Calculated properties

formula, space group, system, method, remark, result
near-interface N_O plus H in an a-HfO2/a-InGaZn4O7 stack, -, "in the amorphous InGaZn4O7, 2.7 Å away from interface 1", HISS, one site in one model; the passivant doesn't stay bonded at the defect; includes a wider rearrangement of the stack; the same calculation in HSE06 missed its lab check, +4/0 CTL referenced to the VBM of amorphous InGaZn4O7 2.09 eV
dissociation of Ni(cyclo[C(CHCH3)CHCHCHCH])* into Ni* and cyclo[C(CHCH3)CHCHCHCH]* on the Al/Ni-terminated NiAl(110) surface, -, -, rev-vdW-DF2, this method missed its lab check; DFT didn't follow the whole path, forward activation barrier from the adsorbed reactant 1.35 eV
ZrO2 in the amorphous state, -, "reaction Zr-O + H2O → Zr-OH + H-O of one molecule with one Zr-O bond, at a typical 2.05 Å bond making Zr–O–Zr angles of 99° and 125°, target Zr bonded to 6 O, leaving O to 3 Zr", r2SCAN+rVV10, this method missed its lab check on reaction energies; a learned potential made the glass; other bonds change too; the search is unsure in glasses with a metal; the attacked bond doesn't fully break, free energy change of the reaction at 25 °C with every gaseous species at 1 bar 0.50 eV; free energy change of the reaction at 400 °C with every gaseous species at 1 bar 1.18 eV; free energy change of the reaction at 900 °C with every gaseous species at 1 bar 2.05 eV
gaseous WCpH, -, name: (cyclopentadienyl)hydridotungsten, ωB97M-V//ωB97X-D3(BJ), not checked against measurements, IE_v 6.47 eV; adiabatic ionization energy (AIE) 6.31 eV; EA (vertical) 0.71 eV; adiabatic electron affinity Eea 0.77 eV; E(neutral) − E(anion) at the anion's equilibrium geometry 0.75 eV
scandium trialuminide, "Pm-3m, No. 221", "germanium diffusion by exchange with a vacancy, substituting for Al, as a complex with a vacant Al site", optB86b-vdW on r2SCAN geometries, not checked against measurements, impurity–vacancy binding energy (positive if attractive) 0.24 eV
"amorphous SiO2 after drying, with 1.4 free OH/nm² and exposed, strained Si centers", -, "N atom (bonded to H, C and N) of intact adsorbed 1,2,4-triazole, adsorbed at a surface density of 0.69 × 10¹⁴ per cm²", r2SCAN on r2SCAN+rVV10 geometries, "one small patch, and a learned potential made the glass; the surface is metastable, as it has a lower form", net Bader charge of the nitrogen atom in the ground state -0.89 e
"fluorinated rutile SnO2(110), with 9.3 F per nm²", -, "reaction Sn(CH3)* + 3 F* → Sn vacancy + SnF3(CH3)(g) at a top Sn atom (originally bonded to 5 O and 1 F), 1.29 nm² cell", RPBE//r2SCAN+rVV10, not checked against measurements; a state may be metastable; sensitive to the slab's thickness, E_des of the etch product 2.33 eV
Au adatom on free-standing 1L 1H-TaS2 with one V_Ta point defect, -, at the transition state for crossing the sheet, rev-vdW-DF2, -, distance from the sheet's mid-plane 1.03 angstrom; Bader charge of Au 0.05 e; m_Hirshfeld(Au) 0.00 Bohr magnetons; total magnetic moment 0 Bohr magnetons; shortest Au–S distance d_min 2.36 angstrom; shortest Au–Ta distance d_min 2.96 angstrom
clean TiN(100), -, "reaction Ru(tmm)(CO)3 → Ru(tmm)(CO)2* + CO* (Ru(tmm)(CO)3 = tricarbonyl(trimethylenemethane)ruthenium) at a full inhibitor layer of pyridine (bound by pyridine → C5H4N* + ½ H2; 4.5 per nm²), lateral cell area: 1.78 nm²", optB88-vdW//r2SCAN+rVV10, not checked against measurements; an unconfirmed saddle; its electronic state is in doubt; the top may be a constrained point on the way into the layer, "apparent barrier (transition state vs. separated reactants) 1.18 eV; activation energy Ea referenced to the adsorbed state 1.72 eV; transition-state destabilization by the inhibitor (positive if raised), inhibited minus uninhibited surface at their respective best sites 1.75 eV"
a-SiCN:H with 39 at.% H (modeled as Si36N22C28H54), -, "one triplet O2 molecule, at the bottleneck in one glass model, encircled by 12 Si, 5 C and 7 N atoms, centred 1.47 Å from the closest atom of the undistorted host, tightest contact 2.00 Å from guest O to host H", rev-vdW-DF2 on r2SCAN+rVV10 geometries, not checked against measurements; the glass is a bond-switching model; the search can miss sites where the gas takes an electron or reacts, "permeation barrier (highest point on the lowest-barrier path through the glass, relative to the free gas) 1.14 eV; diffusion barrier (highest point on the lowest-barrier path through the glass, relative to the lowest-energy site) 1.43 eV"
zirconium trialuminide, "I4/mmm, No. 139", "Va_Al, Strukturbericht D0_23", r²SCAN, this method missed its lab check on diffusion in compounds, effective E_f of the defect in stoichiometric material at 300 °C 1.56 eV
clean Ru(0001), -, "tricarbonyl(trimethylenemethane)ruthenium adsorbed, lateral cell area: 1.01 nm²", RPBE//r2SCAN+rVV10, not checked against measurements; the adsorbed molecule has a nearly broken bond, molecular ΔE_ads (negative for binding) -0.93 eV
parallel-stacked bilayer GaS halfway between the AbbA BccB and AbbA CaaC stackings, -, "site order: bottom to top, uppercase = anion", r2SCAN+rVV10, not checked against measurements, stacking energy relative to AbbA BccB 13.23 meV per unit cell; interlayer gap Δz between the interfacial atomic planes 3.310 angstrom
SiClOCH(CH3)2* → SiOCH(CH3)2* + Cl* on the Si-terminated C54-TiSi2(111) surface, -, -, RPBE//rev-vdW-DF2, not checked against measurements, "energy change of the surface reaction, each species adsorbed on its own 0.43 eV"
amorphous Nb2O5, -, "one H2 molecule, at one cell's bottleneck, in a ring of 6 Nb and 6 O atoms, centred 1.95 Å from the nearest atom of the undisturbed glass, closest contact H to O 1.93 Å, at the transition state", r2SCAN+rVV10, a learned potential made the glass, overall charge on the molecule by Bader partitioning 0.00 e; intramolecular bond distance 0.748 angstrom; maximum atomic displacement of the glass 0.44 angstrom; ΔE_strain of the amorphous host 0.36 eV
m-hafnium oxide, -, "Au_i, energetically preferred configuration in each charge state", HSE, a doubtful state; not checked against measurements, "defect relaxation volume in charge state -1 at EF = E_VBM 12.1 Å³; charge-state -1 relaxation volume, Fermi level pinned to the conduction band edge 12.1 Å³; sensitivity of the defect formation energy to biaxial tensile strain in the (001) plane, charge state -1, electron chemical potential at the VBM -208 meV/%; dE_f/dε (uniaxial stress ∥ [100], tensile ε > 0, q = -1, EF = E_VBM) -73 meV/%"
V_O near the a-SiO2/a-InGaZnO4 interface, -, "distance to interface 2 = 4.3 Å, in a-InGaZnO4, Zn coordination number 4", HSE, one site in one model; a nearby site is lower; a lower state of another sort isn't counted; includes a wider rearrangement of the stack; not converged with the cell's size; a lower structure may be missing; this method missed its lab check, "effective electron correlation energy, U_eff, of the defect in charge state +1 -0.60 eV"
the reactant complex of the gas-phase abstraction TaF5 + H → TaF4 + HF, -, doublet, PBE0-D3(BJ)//ωB97X-D3(BJ), not checked against measurements; strong spin-orbit coupling is left out, enthalpy at 298 K with respect to the infinitely separated reactants 0.2 kJ/mol
sinoite (disilicon dinitride oxide), -, "C_N, charge -1, atom: O with 2 Si at 1.60 to 1.65 Å, 2.8 Å from the defect", HSE06 ΔSCF on r2SCAN geometries, such values missed their lab check, ΔBE(O 1s) vs. defect-free bulk -1.00 eV
"Zr/Si(100)-p(2×2) (single adatom, clean surface with buckled dimers)", -, -, transition-state theory on r2SCAN+rVV10, "this method missed its lab check on barriers; may depend on the cell and k-mesh; the prefactor is assumed, and may be tenfold off", hop frequency per pathway in the easiest direction at 25 °C 2.8e-19 s⁻¹; hop frequency per pathway in the easiest direction at 100 °C 7.1e-13 s⁻¹; hop frequency per pathway in the easiest direction at 250 °C 1.5e-05 s⁻¹; hop frequency per pathway in the easiest direction at 400 °C 0.18 s⁻¹
"Cu2O(100) surface bearing 5.6 bridging OH groups per nm², representing the native oxide of copper", -, "reaction Ru(EtCp)(NC4H4) → Ru(NC4H4)* + EtCp* (Ru(EtCp)(NC4H4) = (ethylcyclopentadienyl)(pyrrolyl)ruthenium), lateral cell area: 1.43 nm²", rev-vdW-DF2//r2SCAN+rVV10, r2SCAN+rVV10 missed its lab check on barriers, activation energy Ea referenced to the adsorbed state 3.53 eV; apparent barrier (transition state vs. separated reactants) 2.56 eV
bimolecular oxidative-addition reaction between Mo(CO)5(g) and HI(g) producing MoHI(CO)5(g), -, -, PW6B95-D3(BJ)//ωB97X-D3(BJ), "the same calculation in ωB97M-V missed its lab check on activation energies; part of the path wasn't followed, so the barrier may be higher; one step's saddle wasn't found in DFT", enthalpy change at 298 K from the separated reactants to the singlet activated complex of step 2 of 2 -65.5 kJ/mol
InGaZnO4 in the amorphous state, -, "O atom (neighbours Zn at 1.94 Å (which has 4 O), Zn at 1.95 Å (4 O), In at 2.11 Å (5 O), Zn at 2.33 Å (5 O)), pristine, quenched model 1, 1 eV broadening, energies calibrated against the measured ZnO peak", LAK with a full core hole on r2SCAN geometries, such values missed their lab check; a learned potential made the glass, onset energy of the oxygen K-edge NEXAFS spectrum at the 0.25 Mb level 531.76 eV; centroid energy of the O K-edge absorption spectrum between 528 and 548 eV 538.18 eV; O K-edge XAS peak position (1st of 2 peaks) 534.9 eV; energy of the 2nd of 2 maxima in the oxygen K-edge X-ray absorption spectrum 542.8 eV
pair of neutral Ca and Y atoms in vacuum, -, "lowest electronic state found, classical scattering, repulsive part of the potential, vs. center-of-mass energy", scalar-relativistic LDA, not checked against measurements, cross section for momentum transfer at an energy of 100 eV 4.24 Å²; cross section for momentum transfer at an energy of 300 eV 2.52 Å²; cross section for momentum transfer at an energy of 1000 eV 1.27 Å²; cross section for momentum transfer at an energy of 3000 eV 0.610 Å²